Calculated properties

InGaSSe in P-6m2, no. 187 was studied in DFT (LDA) (remark: doubtful: it includes the strain energy of another functional's geometry), where its heat of formation equals -0.54 eV/atom.